{"compound": "the gas-phase ligand exchange MoOF4 + TiCl4 → MoOClF3 + TiCl3F", "method": "PW6B95-D3(BJ)//ωB97X-D3(BJ)", "remark": "not checked against measurements", "heat of reaction ΔH at 298 K [kJ mol⁻¹]": -6.0}
{"compound": "the aqueous cleavage of the Ga-N bond of Ga(OH)2(H2O)-NHGa(OH)2(H2O) (a cluster model of GaN) by oxalic acid", "system": "3 further explicit waters, etchant at 1 mol/L, a path on which the metal first binds the new group", "method": "ωB97M-V/C-PCM//B3LYP-D4", "remark": "this method missed its lab check; includes the metal's uptake of water; the metal may hold too few waters; forms with a further bridge, which can be much lower, were left out", "Gibbs free energy of the reactant complex relative to the separated reactants at 25 °C [kJ mol⁻¹]": -15.4, "Gibbs free energy of the first transition state (Ga-O bond formation and H transfer) relative to the separated reactants at 25 °C [kJ mol⁻¹]": -22.4, "Gibbs energy change at 25 °C from the separated reactants to the first intermediate (bond uncleaved, metal bearing a new group other than water) [kJ mol⁻¹]": -35.7, "ΔG(separated reactants → transition state 2) for forming the Ga–O bond at 25 °C [kJ mol⁻¹]": -33.3, "Gibbs free energy of the second intermediate (bond intact, new non-water ligand on the metal) relative to the separated reactants at 25 °C [kJ mol⁻¹]": -77.0, "product-complex free energy at 25 °C, referenced to the free reactants [kJ mol⁻¹]": -115.1}
{"compound": "gas-phase protolysis Cu(P(CH3)3)(acac) + N2H4 → Cu(P(CH3)3)(NH2NH) + Hacac", "system": "Hacac: acetylacetone (enol), acac: acetylacetonate", "method": "collision-limit rate theory on PBE0-D3(BJ)//ωB97X-D3(BJ)", "remark": "the same calculation in ωB97M-V missed its lab check on rates; no saddle was found, and the real rate may be far lower", "upper-bound log₁₀[k_∞(100 °C)/(cm³ molec⁻¹ s⁻¹)]": -23.8, "upper-bound log₁₀[k_∞(200 °C)/(cm³ molec⁻¹ s⁻¹)]": -20.5, "upper-bound log₁₀[k_∞(300 °C)/(cm³ molec⁻¹ s⁻¹)]": -18.3, "upper-bound log₁₀[k_∞(400 °C)/(cm³ molec⁻¹ s⁻¹)]": -16.7}
{"compound": "monoclinic ZrO2", "space_group": "P21/c", "system": "nitrogen at an interstitial site, total magnetization (μB): 0 for q = +5, 1 for q = +4, metastable minimum for q = +5", "method": "r2SCAN", "remark": "one charge is never the lowest (negative U); an unsure charge correction; one charge would lose its carrier to a band; the carrier changes its orbital on the way; the host also self-traps holes; from an extrapolated curve; such barriers missed their lab check, and real ones can be far lower", "nonradiative hole capture barrier in the Marcus approximation, charge state +4 before capture [eV]": 0.52}
{"compound": "reaction AlCl* → Al* + Cl* on Al/Rh-terminated RhAl(110) precovered with 5.9 Cl per nm²", "system": "simulation cell of 1.01 nm² in the surface plane", "method": "rev-vdW-DF2", "remark": "this method missed its lab check on clean surfaces' barriers; an adsorbed state may be short-lived; only an estimate, as no saddle converged", "E_TS − E_IS, with the adsorbed reactant as initial state [eV]": 1.43, "E_a of the reverse step, with the products adsorbed apart as the reference [eV]": 0.17}
{"compound": "amorphous In-Ga-O with In:Ga = 1:5", "system": "O atom (bonded to 1 In and 2 Ga; 3.97 Å from the defect) at an O vacancy (charge +2; the missing O was bonded to 3 Ga; nearest metals Ga at 2.2 Å, Ga at 2.3 Å, Ga at 2.3 Å, Ga at 3.4 Å and In at 3.4 Å)", "method": "r2SCAN", "remark": "not checked against measurements; a learned potential made the glass; without the cell's charged background, about 0.2 eV higher per unit of positive charge; with the core hole its sign may differ", "O 1s XPS binding energy shift (initial-state approximation) referenced to the mean of all O sites in the defect-free film [eV]": 0.24, "initial-state O 1s core-level binding energy shift relative to the same atom in the defect-free structure [eV]": -0.07}
{"compound": "AuAl2", "space_group": "Fm-3m", "system": "S trapped at a vacancy of Al, S with 4 Au and 6 Al neighbors, incl. vacancy formation, μ_S from H2S with H2 released, μ_Al from pure Al", "method": "r2SCAN", "remark": "not checked against measurements", "heat of solution without zero-point correction [eV]": 1.83, "ZPE-corrected solution energy [eV]": 1.73}
{"compound": "aqueous oxidation of the Si-P bond of SiH2(OH)-PH2 (a cluster model of phosphorus-doped silicon) by ClO⁻", "system": "reactants plus 3 explicit H2O, etchant conc. 1 M, multistep oxidative route", "method": "r²SCAN-D4/SMD//B3LYP-D4", "remark": "this method missed its lab check; the change with temperature is unreliable; only the oxidant's O transfer was searched, and its Cl transfer may be much faster", "lg(k/s⁻¹) per bond from Eyring theory at 80 °C and c(etchant) = 1 mol/L": 6.7}
{"compound": "F-covered GaN(0001), θ = 0.75 per top Ga atom", "system": "recoil ejection of F from the surface, outermost F atom with 1 F-Ga bond to the surface, recoil along the outward surface normal, 1.05 nm² cell, 0 K", "method": "r²SCAN molecular dynamics", "remark": "not checked against measurements", "recoil energy threshold [eV]": 5.73, "threshold recoil energy / frozen-atom removal energy": 1.03}
{"compound": "Si0.5Ge0.5(100)-(2×1), with one H on each dimer atom", "system": "etch step (*Si)GeF3 + HF(g) + H2O(g) → *SiH + GeF4(g) + H2O(g) (HF breaking the last Ge-Si back bond, with H2O as the proton's relay; once the site has reacted with 2 HF), at the Ge that starts bonded to F at 1.73, F at 1.75, F at 1.75 and Si at 2.39 Å, whose 2.39 Å bond breaks, 1.22 nm² cell", "method": "r²SCAN+rVV10", "remark": "this method missed its lab check on barriers; a lower path may exist; may include the relief of strain in an etched pit; one random arrangement of the alloy", "reverse barrier height measured from the adsorbed product state [eV]": 1.92}
{"compound": "2H-AlN", "system": "calcium incorporated on the aluminum sublattice paired with calcium incorporated on the aluminum sublattice, charge 0, spin 1, about C1 symmetry, nucleus: Ca with 5 N at 2.16 to 2.70 Å, part of the defect, 2.27 Å from the atom with the most spin", "method": "r²SCAN on HSE06 geometries", "remark": "the isotropic part lacks core polarization", "⁴³Ca Fermi contact coupling [MHz]": -1.48, "anisotropic ⁴³Ca hyperfine constant b (A∥ = a + 2b) [MHz]": -4.47}
{"compound": "the reaction Si3H8* → SiH3SiH2SiH2* + H* on Si-terminated tetragonal WSi2(112) precovered with 18.5 W per nm²", "system": "1.24 nm² cell", "method": "harmonic transition-state theory on r²SCAN+rVV10//rev-vdW-DF2", "remark": "the same calculation in rev-vdW-DF2 missed its lab check on clean surfaces' barriers; an adsorbate has partly split; an adsorbed state may be short-lived; the layer is metastable; no saddle, as the path falls straight to the products; may be too fast, as any rise to the separated fragments isn't counted; a reactant or product has no intact minimum; further bonds break past the saddle", "300 °C reverse rate constant per site at unit coverages, log10(k/s⁻¹)": 11.3}